Computed values

Compound & Space group & Case & measured & Functional & IP [eV] \\
\hline
CdTeMoO$_{6}$ & P$\bar{4}$2$_{1}$m, no. 113 & ultrathin sheet, 2-layer & - & PBE+D3(BJ) & 8.0 \\
gallium aluminum arsenide (GaAl$_{4}$As$_{5}$) & Imm2, no. 44 & (100) slab, 4.0 Å thick & - & HSE06@PBE & 6.0 \\
Ti$_{2}$S$_{3}$Se & Cm, no. 8 & ultrathin sheet, 1 monolayer & - & r2SCAN meta-GGA & 6.5 \\
alpha-PbO2-type SnO$_{2}$(001) slab & Pbcn, no. 60 & 7.9 Å thick & SnO2 (P42/mnm): ionisation energy 8.6 eV & DFT (PBEsol) & 7.3 \\